Computed values

HSE06 on r2SCAN geometries gives InGaZnO4 (R3m) with Hf on 11.1% of the Ga sites (1.4×10²¹ cm⁻³) (crystal with Ga and Zn in separate layers, periodic array of neutral dopants, at the undoped r2SCAN lattice, no spin-orbit coupling) (remark: not checked against measurements) a Fermi energy measured from the bottom of the conduction band in the dopant-free host with as many added electrons and a uniform neutralizing background of 1.374 eV.

TASK on r2SCAN geometries gives InAs (F-43m) with Te replacing 1.56% of the As atoms (2.8×10²⁰ cm⁻³) (periodic array of neutral dopants, at the undoped r2SCAN+rVV10 lattice, no spin-orbit coupling) (remark: not checked against measurements; the sampled k-points may miss some valleys) a Fermi energy measured from the bottom of the conduction band in the dopant-free host with as many added electrons and a uniform neutralizing background of 1.133 eV.

DFT (r2SCAN) predicts that In2O3 (Ia-3) with Nb on 6.25% of the In sites (1.9×10²¹ cm⁻³) (periodic array of neutral dopants, site beside 6 O, at the undoped r2SCAN lattice, site symmetry 2, no spin-orbit coupling) (remark: not checked against measurements; another form is close in energy, and other methods may prefer it) has a Fermi energy measured from the bottom of the conduction band in the dopant-free host with as many added electrons and a uniform neutralizing background of 1.702 eV.

TASK on r2SCAN geometries gives Sb-substituted 3C-SiC (F-43m) at a doping level of 1.8×10²¹ atoms/cm³ (3.7% of Si lattice positions) (periodic array of neutral dopants, at the undoped r2SCAN lattice, no spin-orbit coupling) (remark: not checked against measurements) a penetration of the Fermi level into the conduction band of 0.759 eV.

LAK on r2SCAN geometries gives SiGe (F-43m) with Bi replacing 1.56% of the Ge atoms (3.7×10²⁰ cm⁻³) (ordered alloy, periodic array of neutral dopants, at the undoped r2SCAN lattice, no spin-orbit coupling) (remark: not checked against measurements) a height of the Fermi level above the conduction band bottom for rigid-band doping of the pure crystal to the same free-electron density of 0.145 eV and a DOS at the Fermi level in the rigid-band approximation (undoped host, same electron density) of 3.9e+21 per eV per cm³.

DFT (r2SCAN) gives β-phase Ga2O3 (C2/m) doped on O sites to Cl/(Cl + O) = 1.67 at.% (9.5×10²⁰ Cl atoms/cm³) (periodic array of neutral dopants, site beside 3 Ga (1 of them tetrahedral), at the undoped r2SCAN lattice, no spin-orbit coupling) (remark: not checked against measurements) a Fermi energy measured from the bottom of the conduction band in the dopant-free host with as many added electrons and a uniform neutralizing background of 1.046 eV.

DFT (r2SCAN) predicts that InAs (F-43m) with Te on 3.12% of the As sites (5.6×10²⁰ cm⁻³) (periodic array of neutral dopants, at the undoped r2SCAN+rVV10 lattice, no spin-orbit coupling) (remark: not checked against measurements) has a height of the Fermi level above the conduction band bottom for rigid-band doping of the pure crystal to the same free-electron density of 1.313 eV and a DOS at the Fermi level in the rigid-band approximation (undoped host, same electron density) of 3.1e+21 per eV per cm³.

LAK on r2SCAN geometries predicts that ZnO (P63mc) with Zr on 2.08% of the Zn sites (8.8×10²⁰ cm⁻³) (periodic array of neutral dopants, at the undoped r2SCAN lattice, no spin-orbit coupling) (remark: not checked against measurements) has a height of the Fermi level above the conduction band bottom for rigid-band doping of the pure crystal to the same free-electron density of 1.437 eV and a DOS at the Fermi level in the rigid-band approximation (undoped host, same electron density) of 2.6e+21 per eV per cm³.